DFT results

crystal, system, functional, remark, average initial-state O 1s core-level binding energy shift relative to the same atoms in the defect-free structure [eV]
amorphous gallium zinc oxide with an atomic Ga:Zn ratio of 1:5, "12 non-hydroxyl O atoms (those within 4 Å of the defect) at interstitial H (charge +1; as a hydroxyl; nearest metals Zn at 2.4 Å, Ga at 2.5 Å, Zn at 2.6 Å, Ga at 2.6 Å and Zn at 2.8 Å)", r²SCAN, "not checked against measurements; a learned potential made the glass; without the cell's charged background, about 0.2 eV higher per unit of positive charge", 0.14
a-In–Ga–Zn–O with cation ratio In:Ga:Zn = 3:1:1, "18 O atoms (those within 4 Å of the defect) at an O vacancy with one H 2.2 Å away (charge -1; as H on metal; the missing O was bonded to 4 In; the metals nearest to the vacant site are In at 1.8 Å, In at 2.0 Å, In at 2.4 Å, In at 2.6 Å and In at 3.7 Å)", r²SCAN, "not checked against measurements; a learned potential made the glass; it may ionize in a larger cell; metals trap two of the electrons, and in HSE06 such forms are almost never as stable as charge +1; without the cell's charged background, about 0.2 eV higher per unit of positive charge", -0.10
amorphous In-Ga-Zn oxide (In:Ga:Zn = 3:2:1), "10 non-hydroxyl O atoms (those within 4 Å of the defect) at interstitial H (charge -1; as a hydroxyl; nearest metals Ga at 2.6 Å, Ga at 2.6 Å, In at 2.6 Å, Ga at 2.6 Å and In at 2.7 Å)", r²SCAN, "not checked against measurements; a learned potential made the glass; it may ionize in a larger cell; metals trap two of the electrons, and in HSE06 such forms are almost never as stable as charge +1; without the cell's charged background, about 0.2 eV higher per unit of positive charge", -0.05
a-In–Ga–Zn–O with cation ratio In:Ga:Zn = 1:4:1, "15 O atoms (those within 4 Å of the defect) at an O vacancy holding one H (charge -1; as H on metal; the missing O was bonded to 1 In, 1 Ga and 1 Zn; nearest metals Ga at 1.5 Å, In at 1.8 Å, Zn at 2.3 Å, In at 3.4 Å and Ga at 3.6 Å)", r²SCAN, "not checked against measurements; a learned potential made the glass; metals trap two of the electrons, and in HSE06 such forms are almost never as stable as charge +1; without the cell's charged background, about 0.2 eV higher per unit of positive charge", -0.13
amorphous indium gallium oxide with an atomic In:Ga ratio of 1:2, "15 O atoms (those within 4 Å of the defect) at an O vacancy holding one H (charge +1; as H on metal; the missing O was bonded to 1 In and 3 Ga; nearest metals Ga at 1.9 Å, Ga at 1.9 Å, Ga at 2.2 Å, In at 2.3 Å and Ga at 3.4 Å)", r²SCAN, "not checked against measurements; a learned potential made the glass; without the cell's charged background, about 0.2 eV higher per unit of positive charge", 0.29
amorphous indium zinc oxide with an atomic In:Zn ratio of 1:5, "11 non-hydroxyl O atoms (those within 4 Å of the defect) at interstitial H (charge -1; as a hydroxyl; nearest metals Zn at 2.4 Å, Zn at 2.4 Å, Zn at 2.7 Å, Zn at 2.7 Å and Zn at 3.0 Å)", r²SCAN, "not checked against measurements; a learned potential made the glass; it may ionize in a larger cell; metals trap two of the electrons, and in HSE06 such forms are almost never as stable as charge +1; includes a lasting rearrangement of the glass; without the cell's charged background, about 0.2 eV higher per unit of positive charge", -0.04
a-In–Ga–Zn–O with cation ratio In:Ga:Zn = 2:3:1, "17 non-hydroxyl O atoms (those within 4 Å of the defect) at an O vacancy holding two H (charge +2; as one H on metal and a hydroxyl; the missing O was bonded to 2 In and 1 Ga; nearest metals Ga at 1.8 Å, In at 2.1 Å, In at 2.5 Å, Ga at 2.9 Å and Zn at 3.1 Å)", r²SCAN, "not checked against measurements; a learned potential made the glass; without the cell's charged background, about 0.2 eV higher per unit of positive charge", 0.24
amorphous gallium zinc oxide with an atomic Ga:Zn ratio of 2:1, "11 O atoms (those within 4 Å of the defect) at an O vacancy (charge +2; the missing O was bonded to 3 Ga; nearest metals Ga at 2.1 Å, Ga at 2.1 Å, Ga at 2.6 Å, Ga at 2.8 Å and Zn at 2.9 Å)", r²SCAN, "not checked against measurements; a learned potential made the glass; without the cell's charged background, about 0.2 eV higher per unit of positive charge", 0.23